DFT results

[ωB97M-V//ωB97X-D3(BJ)] the gas-phase ligand exchange HfH2(CH3O)2 + BH3 → HfH3(CH3O) + BH2OCH3 (remark: not checked against measurements): reaction enthalpy at 298 K = 47.1 kJ/mol, Gibbs energy of reaction at 100 °C and 1 bar = 49.1 kJ/mol, Gibbs energy of reaction at 200 °C and 1 bar = 49.0 kJ/mol, Gibbs energy of reaction at 300 °C and 1 bar = 48.7 kJ/mol, Gibbs energy of reaction at 400 °C and 1 bar = 48.4 kJ/mol
[PBE0-D3(BJ)//ωB97X-D3(BJ)] gas-phase protolysis Ni(tmeda)ClF + HF → Ni(tmeda)F2 + HCl, tmeda: tetramethylethylenediamine (remark: the same calculation in ωB97M-V missed its lab check on transition metals' reaction enthalpies): reaction enthalpy at 298 K = 64.1 kJ/mol